Computed values

When orthorhombic Sr3Hf2S7 (#36) (treated as non-magnetic) is calculated with r2SCAN+rVV10, the density is 4.76 g/cm³ and the cohesive energy is 5.54 eV/atom.
When tetragonal Mo10Re3Al (#123) is calculated with r2SCAN, the density is 11.96 g/cm³, the energy above competing phases is 37 meV/atom, the cohesive energy is 5.94 eV/atom and the states at Fermi level is 0.59 per eV per atom.
We ran r2SCAN+U on monoclinic Tl3CuO2 (#14) and found that its density is 8.46 g/cm³ and its energy above competing phases is 34 meV/atom.
We ran r2SCAN on tetragonal Ac2MnO4 (#138) and found that its density is 8.69 g/cm³, its energy above competing phases is 72 meV/atom and its cohesive energy is 6.17 eV/atom.
When trigonal GeSi7C8 (#164) is calculated with r2SCAN, the density is 3.58 g/cm³, the energy above competing phases is 80 meV/atom and the cohesive energy is 6.27 eV/atom.
When triclinic Cs6Ni5O9(O2) (#2) is calculated with r2SCAN+U, the density is 4.31 g/cm³ and the energy above competing phases is 43 meV/atom.
We ran r2SCAN+U on monoclinic PbCoSiO4 (#4) and found that its density is 5.96 g/cm³.
When Bi2PTe3Br3 (P31m) is calculated with rev-vdW-DF2, the density is 6.02 g/cm³ and the energy above competing phases is 40 meV/atom.
We ran r2SCAN+rVV10 on Cs2RbAsTe3 (C2/c) and found that its density is 4.47 g/cm³, its energy above competing phases is 12 meV/atom and its cohesive energy is 2.77 eV/atom.
When cubic K3BiTe3 (#198) is calculated with r2SCAN+rVV10, the density is 4.34 g/cm³, the energy above competing phases is -13 meV/atom and the cohesive energy is 2.78 eV/atom.
We ran r2SCAN on monoclinic AgAuZn2 (#4) and found that its density is 11.37 g/cm³, its energy above competing phases is 19 meV/atom, its cohesive energy is 2.45 eV/atom and its states at Fermi level is 0.26 per eV per atom.
We ran r2SCAN on cubic GaAl3As4 (#215) and found that its density is 4.09 g/cm³, its energy above competing phases is 3 meV/atom and its cohesive energy is 3.72 eV/atom.
When cubic Zr3Al3N (#227) is calculated with r2SCAN, the density is 5.31 g/cm³, the energy above competing phases is 38 meV/atom, the cohesive energy is 5.60 eV/atom and the states at Fermi level is 0.47 per eV per atom.
We ran r2SCAN on NaScTi2O6 (C2/c) and found that its density is 3.24 g/cm³, its energy above competing phases is 22 meV/atom and its cohesive energy is 6.41 eV/atom.
We ran r2SCAN on MgAlSiBAs4 (I-4) and found that its density is 3.96 g/cm³, its energy above competing phases is 107 meV/atom and its cohesive energy is 3.75 eV/atom.
We ran r2SCAN+rVV10 on Li6Zn2In4Ga8Se12S5 (P-3m1) and found that its density is 4.52 g/cm³, its energy above competing phases is 39 meV/atom and its cohesive energy is 3.45 eV/atom.
When ZnSiP2 (I-42d) is measured, the density is 3.39 g/cm³ (X-ray). We ran r2SCAN on chalcopyrite zinc silicon phosphide and found that its density is 3.41 g/cm³, its energy above competing phases is -156 meV/atom and its cohesive energy is 3.63 eV/atom.
When cubic Nb6SiSb (#210) is calculated with r2SCAN, the density is 8.37 g/cm³, the energy above competing phases is 37 meV/atom, the cohesive energy is 6.12 eV/atom and the states at Fermi level is 0.81 per eV per atom.
When K4Pd2PoSe2S (Cm) is calculated with vdW-DF-cx, the density is 4.60 g/cm³ and the energy above competing phases is 30 meV/atom.
When monoclinic ScIn2S4 (#12) is calculated with r2SCAN+rVV10, the density is 4.15 g/cm³, the energy above competing phases is 71 meV/atom and the cohesive energy is 4.31 eV/atom.
When MgMnV(BO3)2 (Pnn2) is calculated with r2SCAN, the density is 3.80 g/cm³ and the cohesive energy is 6.06 eV/atom.
We ran r2SCAN on Cs2BaW2O8 (R-3m) and found that its density is 5.75 g/cm³, its energy above competing phases is 6 meV/atom and its cohesive energy is 5.84 eV/atom.
Experimentally, RhGe (orthorhombic, Pnma) has a density of 9.7 g/cm³. We ran r2SCAN on B20-type rhodium germanide and found that its density is 9.87 g/cm³, its energy above competing phases is 66 meV/atom, its cohesive energy is 5.15 eV/atom and its states at Fermi level is 0.15 per eV per atom.
When monoclinic Ti2V2O9 (#15) is calculated with r2SCAN, the density is 4.21 g/cm³, the energy above competing phases is 46 meV/atom and the cohesive energy is 6.24 eV/atom.
We ran PBEsol on trigonal Ba13Sn5Te12 (#164) and found that its density is 5.46 g/cm³, its energy above competing phases is 25 meV/atom and its states at Fermi level is 0.07 per eV per atom.
When orthorhombic Ti8N7 (#69) is calculated with r2SCAN, the density is 5.29 g/cm³, the energy above competing phases is 4 meV/atom, the cohesive energy is 6.61 eV/atom and the states at Fermi level is 0.40 per eV per atom.
We ran r2SCAN on ZnBe3Se4 (I-42m) and found that its density is 4.59 g/cm³, its energy above competing phases is 15 meV/atom and its cohesive energy is 3.77 eV/atom.
When Cl2O (Imm2) is calculated with rev-vdW-DF2, the density is 2.02 g/cm³ and the energy above competing phases is 297 meV/atom.
When orthorhombic La3AlTe6 (#36) is calculated with r2SCAN, the density is 5.50 g/cm³, the energy above competing phases is 17 meV/atom and the cohesive energy is 4.44 eV/atom.
When tetragonal BaSr3Al2Ir2SbAsO6 (#99) is calculated with r2SCAN, the density is 7.29 g/cm³, the energy above competing phases is 87 meV/atom, the cohesive energy is 5.54 eV/atom and the states at Fermi level is 0.22 per eV per atom.
We ran r2SCAN on CaMgSi2As4 (I-4) and found that its density is 3.64 g/cm³, its energy above competing phases is 95 meV/atom and its cohesive energy is 3.58 eV/atom.
We ran r2SCAN on rhombohedral Ti4TaN5 (#160) and found that its density is 7.54 g/cm³, its energy above competing phases is 18 meV/atom, its cohesive energy is 6.87 eV/atom and its states at Fermi level is 0.35 per eV per atom.